According to rev-vdW-DF2, Pt in place of one Ni atom 4.3 Å below the Al-terminated NiAl(100) surface has a height of the platinum atom over the uppermost atoms of the pristine surface of -4.26 Å, a displacement Δr of Pt from its nominal lattice site of 0.05 Å, a Pt–Al NN distance of 2.57 Å, a Pt–Ni NN distance of 2.88 Å, a q$_{Bader}$(Pt) of -2.74 e and a maximum host-atom displacement of 0.14 Å.

According to rev-vdW-DF2, Si-terminated C54-TiSi$_2$(111) with one outermost-layer Si atom replaced by Pt (a < b < c setting) (remark: the clean surface is partly reconstructed; metastable, as the impurity lies lower away from the site) has a height of the platinum atom over the uppermost atoms of the pristine surface of -0.11 Å, a displacement Δr of Pt from its nominal lattice site of 0.30 Å, a Pt–Si NN distance of 2.32 Å, a Pt–Ti NN distance of 2.60 Å, a q$_{Bader}$(Pt) of -1.49 e and a maximum host-atom displacement of 0.40 Å.